| crystal | case | theory | remark | result |
|---|---|---|---|---|
| amorphous oxide of Ga and Zn in the atomic ratio 5:1 | Ga atom (bonded to 5 O; 3.07 Å from the defect) at interstitial H (charge +1; as a hydroxyl; nearest metals Ga at 2.4 Å, Ga at 2.4 Å, Ga at 2.8 Å, Ga at 3.0 Å and Ga at 3.1 Å) | DFT (r2SCAN) | such values missed their lab check; a learned potential made the glass | ⁷¹Ga QCC (C_Q) 8.9 MHz; electric field gradient asymmetry parameter 0.70 |
| amorphous In-Ga oxide (In:Ga = 1:5) | Ga atom (bonded to 4 O at 1.84 to 1.91 Å) (the lower in coupling of 2 such), defect-free, quenched sample 8 | r2SCAN with semicore states | such values missed their lab check; a learned potential made the glass | ⁷¹Ga QCC (C_Q) -19.7 MHz |
| amorphous oxide of Ga and Zn in the atomic ratio 1:1 | Ga atom (bonded to 4 O; 3.29 Å from the defect) at interstitial H (charge -1; as a hydroxyl; nearest metals Zn at 2.5 Å, Zn at 2.6 Å, Zn at 3.0 Å, Ga at 3.0 Å and Zn at 3.2 Å) | HSE06 on r2SCAN geometries | such values missed their lab check; a learned potential made the glass; metals trap two of the electrons | ⁷¹Ga QCC (C_Q) 7.5 MHz |
| amorphous Ga2O3 | Ga atom (bonded to 4 O; to 5 O without the defect; 2.20 Å from the defect) at an O vacancy holding one H (charge +1; as H on metal; the missing O was bonded to 3 Ga; nearest metals Ga at 2.0 Å, Ga at 2.0 Å, Ga at 2.2 Å, Ga at 3.1 Å and Ga at 3.3 Å) | HSE06 on r2SCAN geometries | such values missed their lab check; a learned potential made the glass | ⁷¹Ga QCC (C_Q) 22.8 MHz |
| a-InGaZnO (In:Ga:Zn = 2:3:1) | Ga atom (bonded to 4 O; 3.43 Å from the defect) at an O vacancy holding one H (charge +1; as H on metal; the missing O was bonded to 2 Ga and 1 Zn; nearest metals Ga at 1.7 Å, Ga at 1.7 Å, Zn at 2.6 Å, Ga at 3.5 Å and Zn at 3.5 Å) | LAK on r2SCAN geometries | such values missed their lab check; a learned potential made the glass; includes a lasting rearrangement of the glass | ⁷¹Ga QCC (C_Q) 13.0 MHz |
| amorphous Ga-Zn oxide (Ga:Zn = 2:1) | Ga atom (bonded to 4 O; 3.61 Å from the defect) at interstitial H (charge +1; as a hydroxyl; nearest metals Ga at 2.3 Å, Zn at 2.6 Å, Zn at 2.6 Å, Ga at 3.1 Å and Zn at 3.1 Å) | DFT (r2SCAN) | such values missed their lab check; a learned potential made the glass | ⁷¹Ga QCC (C_Q) 21.3 MHz; electric field gradient asymmetry parameter 0.46 |
| amorphous oxide of In and Ga in the atomic ratio 1:2 | Ga atom (bonded to 4 O; 3.09 Å from the defect) at interstitial H (charge +1; as a hydroxyl; nearest metals Ga at 2.4 Å, In at 2.6 Å, Ga at 3.1 Å, Ga at 3.2 Å and In at 3.2 Å) | LAK on r2SCAN geometries | such values missed their lab check; a learned potential made the glass; includes a lasting rearrangement of the glass | ⁷¹Ga QCC (C_Q) -24.9 MHz |
| amorphous oxide of In and Ga in the atomic ratio 1:1 | Ga atom (bonded to 4 O; 2.34 Å from the defect) at an O vacancy (charge +2; the missing O was bonded to 3 Ga; nearest metals Ga at 2.0 Å, Ga at 2.2 Å, Ga at 2.3 Å, Ga at 3.2 Å and In at 3.5 Å) | HSE06 on r2SCAN geometries | such values missed their lab check; a learned potential made the glass | ⁷¹Ga QCC (C_Q) 29.3 MHz |
| low-density amorphous InGaZnO4 (4.75 g/cm³) | Ga atom (neighbours O at 1.81, 1.84 and 1.92 Å; H at 1.63 Å; nearest metal Zn at 2.95 Å; 1.63 Å from the defect) at an O vacancy with one H 4.1 Å away (charge +1; as H on metal; the missing O was bonded to 2 Ga and 1 Zn; the metals nearest to the vacant site are Zn at 2.0 Å, Ga at 2.5 Å, Ga at 3.3 Å, In at 3.6 Å and In at 3.7 Å) | HSE06 on r2SCAN geometries | such values missed their lab check; a learned potential made the glass; includes a lasting rearrangement of the glass | ⁷¹Ga QCC (C_Q) -20.4 MHz; electric field gradient asymmetry parameter 0.80 |
| a-InGaZnO (In:Ga:Zn = 1:4:1) | Ga atom (bonded to 4 O; 2.46 Å from the defect) at interstitial H (charge +1; as a hydroxyl; nearest metals Zn at 2.4 Å, Ga at 2.5 Å, Ga at 2.5 Å, In at 2.7 Å and In at 2.8 Å) | LAK on r2SCAN geometries | such values missed their lab check; a learned potential made the glass | ⁷¹Ga QCC (C_Q) 26.6 MHz |
| amorphous oxide of In and Ga in the atomic ratio 2:1 | Ga atom (bonded to 4 O; 3.90 Å from the defect) at interstitial H (charge -1; as H on metal; nearest metals In at 1.8 Å, In at 2.0 Å, In at 2.1 Å, Ga at 3.2 Å and In at 3.5 Å) | LAK on r2SCAN geometries | such values missed their lab check; a learned potential made the glass; usually not the lowest form at this charge | ⁷¹Ga QCC (C_Q) 19.7 MHz |